Simulation summary

We ran r2SCAN+rVV10 on the etch step *Hf + *NH2 + HF(g) + HF(g) → *Hf-F + HF(g) + NH3(g) (HF turning NH2 into NH3, with a second HF as the proton's relay) on aminated (001) surface of monoclinic HfO2, with 3.8 bridging NH2 and 3.8 bridging OH per nm² (1.06 nm² surface cell) (remark: the surface is metastable, as it has a lower form) and found that its new Hf–F bond length in the product is 1.98 angstrom.